Simulation summary

compound & symmetry & system & method & remark & result \\
\hline
gallium zinc oxide (amorphous, 1 Ga per 1 Zn) & - & Ga atom (neighbours O at 1.83, 1.85 and 1.92 Å; nearest metal Zn at 2.64 Å; 2.44 Å from the defect) with the most spin in its sphere at an O vacancy holding one H (charge 0; as H on metal; the missing O was bonded to 2 Ga and 2 Zn; nearest metals Zn at 1.9 Å, Zn at 2.0 Å, Ga at 2.4 Å, Ga at 2.4 Å and Zn at 3.1 Å) & LAK on r2SCAN geometries & not checked against measurements; a learned potential made the glass; the isotropic part lacks core polarization; this form is never the stable one in HSE06 & isotropic ⁶⁹Ga hyperfine coupling 1964 MHz; principal ⁶⁹Ga hyperfine value (smallest in size) 1894 MHz; principal ⁶⁹Ga hyperfine value (middle in size) 1897 MHz; principal ⁶⁹Ga hyperfine value (largest in size) 2102 MHz \\
Al(C2H5)3* + TiCl4* ⟶ Al(C2H5)3Cl* + TiCl3* step at the Al-terminated γ-TiAl (110) slab & - & - & harmonic transition-state theory on RPBE//rev-vdW-DF2 & may include the slab's own magnetism & log10 of the backward rate constant in s⁻¹ (300 °C, per site at unit coverages) 3.2 \\
(Ca, Ge)-codoped w-AlN with Ca on 4.17% and Ge on 4.17% of cation sites & - & σ = 0, single SQS configuration, Al44Ca2Ge2N48 & PBEsol & not checked against measurements & lattice constant a 3.140 Å; lattice constant c 5.021 Å \\
aluminium arsenide & - & point defect Zn(Al), defects of charge -1 at 1 × 10²⁰ cm⁻³, no scattering by free electrons or holes & r2SCAN + T-matrix and Boltzmann transport & this method missed its lab check on dopants that give free carriers; the defect's scattering is probably a little low & reduction of the lattice thermal conductivity at 300 K 51 %; added thermal resistivity at 300 K 10 m K/kW \\
cyclo[CH2CH2CH2CH2CH2] adsorbed on Ru(10-15) & - & - & optB88-vdW//rev-vdW-DF2 & the same calculation in rev-vdW-DF2 missed its lab check & adsorption energy (negative if bound) -0.79 eV; formation energy (against CH4(g) and H2(g)) 2.68 eV \\
single gas-phase pair of neutral Cu and Se atoms & - & lowest electronic state found, classical scattering, repulsive part of the potential, vs. center-of-mass energy & scalar-relativistic PBE0 & not checked against measurements & momentum-transfer cross section (at 100 eV) 3.60 Å²; momentum-transfer cross section (at 300 eV) 2.32 Å²; momentum-transfer cross section (at 1000 eV) 1.30 Å²; momentum-transfer cross section (at 3000 eV) 0.661 Å² \\
a-SiCN:H with 21 at.% H (modeled as Si46N32C26H28) & - & reaction Si-C + NH3 → Si-NH2 + H-C of one molecule with one Si-C bond, one representative site, d(Si–C) = 1.88 Å, attacked Si bound to 2 N + 2 C, leaving C to 1 H + 3 Si, ∠Si–C–X = 109°, 114°, 116° & rev-vdW-DF2 on r2SCAN+rVV10 geometries & not checked against measurements; the glass is a bond-switching model; this glass's gap and easiest reactions may be those of defects & energy of the molecule beside the bond before it reacts (relative to the free gas and the empty glass) -0.61 eV \\
zircon-type hafnium(IV) silicate & - & nearest-neighbor V(Si)–V(O) pair, charge -1, spin 1/2, about C1 symmetry, nucleus: Si with 4 O at 1.62 to 1.63 Å, 5.46 Å from the atom with the most spin & HSE06 & this charge is never the stable one; the isotropic part lacks core polarization & principal ²⁹Si hyperfine value (smallest in size) -0.46 MHz; principal ²⁹Si hyperfine value (middle in size) -0.50 MHz; principal ²⁹Si hyperfine value (largest in size) -1.04 MHz \\
aqueous-phase Si–N bond cleavage by H2O, assisted by H3PO4, at the Si(NH2)2-NH linkage of the ring Si(NH2)2NH(SiH2NH)2 (cluster model of silicon nitride) & - & explicit solvation by 3 further H2O, 1 mol dm⁻³ etchant, by an associative mechanism & r2SCAN-D4/SMD//B3LYP-D4 & this method missed its lab check; the change with temperature is unreliable; another path, with a much lower barrier, may be taken instead; ωB97M-V's Si-N barriers are far below those from measured etch rates & log10 of the Eyring rate per bond in s⁻¹ (80 °C, 1 mol/L of etchant) 6.0; log10 of the Eyring rate per bond in s⁻¹ (160 °C, 1 mol/L of etchant) 6.6 \\
tetragonal (P4mm) KNbO3(001) sandwiched between SrO-terminated SrRuO3(001) electrodes under short-circuit conditions & - & 17 cation planes thick, ending in NbO2, cubic perovskite SrRuO3 strained to fit the film, abrupt single-domain model, planes counted from the interface that the polarization points away from & r2SCAN+rVV10 & not checked against measurements & density of states at the Fermi level in cation plane 13 0.36 per eV per cation; density of states at the Fermi level in cation plane 14 0.0062 per eV per cation; density of states at the Fermi level in cation plane 15 0.45 per eV per cation; density of states at the Fermi level in cation plane 16 0.0075 per eV per cation; density of states at the Fermi level in cation plane 17 0.51 per eV per cation \\
the gas-phase dissociative ionization e⁻ + OsI2 → OsI⁺ + I + 2 e⁻ & - & - & CCSD(T)//ωB97X-D3(BJ) & not checked against measurements; includes a large, rough spin-orbit shift & thermochemical threshold energy at 0 K 11.11 eV \\
layered hexagonal (held flat) GaN with Si on 18.8% of the cation sites and compensating vacancies on 6.25% of the cation sites & - & stress-free, one quasi-random Ga36Si9N48 cell & r2SCAN+rVV10 & not checked against measurements & energy relative to the wurtzite phase 422.9 meV per formula unit \\
amorphous In-Ga oxide (In:Ga = 1:1) & - & In atom (bonded to 5 O; 3.19 Å from the defect) at interstitial H (charge +1; as a hydroxyl; nearest metals Ga at 2.4 Å, Ga at 2.5 Å, In at 2.5 Å, In at 2.6 Å and Ga at 3.1 Å) & HSE06 on r2SCAN geometries & such values missed their lab check, which had only other elements; a learned potential made the glass & quadrupole coupling C_Q of ¹¹⁵In -420 MHz \\
3C-carborundum & No. 216 & point defect P(Si), defects of charge +1 at 1×10²⁰ cm⁻³, 300 K, single-mode relaxation time approximation, no scattering by free electrons or holes & HSE06 (partly with r2SCAN force constants) + T-matrix and Boltzmann transport & the same calculation in r2SCAN missed its lab check on dopants that give free carriers; the defect's scattering is probably a little low & phonon frequency (below which 50% of the heat is carried) 5.3 THz; phonon mean free path (below which 50% of the heat is carried) 650 nm \\
e + GaCl(PH3) → PH3 + GaCl+ + 2e (dissociative ionization, gas phase) & - & - & ωB97M-V//ωB97X-D3(BJ) & not checked against measurements & thermochemical threshold energy at 0 K 10.04 eV \\
low-cristobalite SiO2(101) carrying 4.9 single silanol (≡Si–OH) sites per nm² & - & etch step (*O)3Si(CH3) + HCl(g) → (*O)2SiCl(CH3) + *OH (HCl breaking the Si-O back bond), simulation cell of 1.63 nm² & rev-vdW-DF2//r2SCAN+rVV10 & not checked against measurements & adsorption energy before reaction (negative if bound) -0.44 eV; reaction energy (from the separated reactants to the product) 0.14 eV; reaction energy (from the separated reactants to the product, at the best site found) 0.05 eV \\